Computed values

| Crystal | Symmetry | Case | Theory | Remark | Formation enthalpy [eV/atom] |
|---|---|---|---|---|---|
| BeMg<sub>3</sub>S<sub>4</sub> | I-42m | - | HSE | doubtful: it includes the strain energy of another functional's geometry | -1.41 |
| MoCr<sub>3</sub>Al<sub>2</sub>C<sub>2</sub> | P3m1 | - | LDA | - | -0.22 |
| Au<sub>6</sub>CdBi | Pmm2 | - | MS0 | doubtful: it includes the strain energy of another functional's geometry | -0.04 |
| Nb<sub>3</sub>CrAl<sub>2</sub>B<sub>2</sub> | P3m1 | - | HSE | - | -0.28 |
| Nb<sub>2</sub>SiSTe | P3m1 | - | r²SCAN+D3(BJ) | - | -0.63 |
| La6InGe2 | P-62m | - | r²SCAN | - | -0.64 |
| OsIn<sub>2</sub> | Fddd | - | r²SCAN | doubtful: it includes the strain energy of another functional's geometry | 0.29 |
| PtAu<sub>15</sub> | P-6m2 | - | SevenNet-l3i5 (machine-learned potential) | - | 0.02 |
| Ga<sub>5</sub>N<sub>2</sub>PAs<sub>2</sub> | R3m | - | MS0 | doubtful: it includes the strain energy of another functional's geometry | -0.13 |
| SrCu2GeSb2 | P-3m1 | - | GGA-PBEsol | - | -0.24 |
| Ag<sub>2</sub>HgGeSe<sub>2</sub>Te<sub>2</sub> | Ama2 | - | LDA | doubtful: it includes the strain energy of another functional's geometry | 0.06 |
| CrPt | Pmma | - | PET-OMat-S (machine-learned potential) | not the ground state | -0.20 |
| Ca<sub>2</sub>AgGe<sub>2</sub> | C2/m | - | BEEF-vdW | doubtful: it includes the strain energy of another functional's geometry | -0.51 |
| TiMnFe<sub>2</sub>Ir<sub>2</sub>Al<sub>2</sub> | I-4 | - | rMS-RPBEl | doubtful: it includes the strain energy of another functional's geometry | -0.59 |
| Sr2WInO6 | Fm-3m | - | GGA-PBEsol | - | -2.39 |
| URh₂Ga₂ | Fmmm | - | LDA | doubtful: it includes the strain energy of another functional's geometry | -0.37 |
| PbGe3SSe3 | Cm | - | r²SCAN | doubtful: it relaxed to a cell whose proportions differ from the given one's by over 8% | -0.28 |
| LaAg<sub>3</sub>AuSi<sub>2</sub> | Amm2 | - | SevenNet-l3i5 (machine-learned potential) | - | -0.38 |
| Lu<sub>4</sub>CS<sub>3</sub> | Cmmm | - | SevenNet-0 (machine-learned potential) | - | -1.70 |
| Mn<sub>2</sub>AgSnTe<sub>4</sub> | I-42m | - | revTPSS | doubtful: it includes the strain energy of another functional's geometry | -0.05 |
| InBP<sub>2</sub> | P-4m2 | - | MACE-MPA-0 (machine-learned potential) | - | 0.04 |
| NbPtCu<sub>4</sub> | F-43m | - | SG4 | - | -0.17 |
| Ru4Ag2CuNi5 | Cm | Cm order with 33% unlike pairs | PET-OMat-S (machine-learned potential) | - | 0.40 |
| ordered W<sub>0.125</sub>Mo<sub>0.875</sub> | Fm-3m | - | rVV10 | - | 0.43 |